Computed values

Q: What does mTASK give for GeRhV (F-43m, cubic)?
A: The calculated energy band gap is 0.95 eV.